When an O atom (bonded to 3 In and 1 Zn; 2.71 Å from the defect) at an O vacancy (charge 0; the missing O was bonded to 3 In and 1 Zn; nearest metals In at 1.7 Å, Zn at 1.7 Å, In at 2.3 Å, In at 2.6 Å and Ga at 3.6 Å) in amorphous InGaZnO4 is calculated with r²SCAN (remark: such values missed their lab check; a learned potential made the glass), the oxygen-17 quadrupolar coupling C_Q is 2.73 MHz and the electric field gradient asymmetry parameter is 0.61.